With DFT-HSE06, we obtain for Cu2ZnGeS2Te2 [Fmm2] an electronic density of states near the Fermi level (within about 0.4 eV) of 0.031 states/eV per atom.